Calculated properties

Q: What does r2SCAN+rVV10 give for a free-standing (112) slab of tetragonal (P42/nmc) HfO2 with 8 cation layers (indexed using lattice constants 3.6 × 3.6 × 5.2 Å, double-sided O adsorption as peroxo species, +3 O per face per lateral cell of 36 Å²) (remark: not checked against measurements; it may have no barrier to the lower form; only metastable)?
A: The σ_surf along the 5.04 Å cell vector (tension-positive convention) is -1.60 N/m, the in-plane surface stress normal to the 5.04 Å lattice vector (positive = tensile) is 3.25 N/m and the surface shear stress magnitude along the 5.04 Å cell vector is 0.24 N/m.

Q: What does HISS give for a Rh-on-Si substitution (Rh_Si) in zinc-blende SiGe (ordered compound, not a random alloy, M_tot(q = +1) = 0 μB, M_tot(q = 0) = 1 μB) (remark: the same atoms are lower as another defect; such values missed their lab check)?
A: The Eem for electron capture at q = +1 (vertical, if radiative) is 0.61 eV, the vertical electron photoionization energy of the defect in charge state 0 is 0.94 eV, the classical (Franck-Condon) emission energy for radiative hole capture at charge 0 is 0.42 eV and the vertical photoionisation energy for hole release from charge state +1 is 0.74 eV.